Simulation summary

When tetragonal Co$_5$AlCu (space group No. 107) ((001) biaxial strain, ε = +1.6%) is calculated with PBEsol, the volume is 11 Å^3/atom.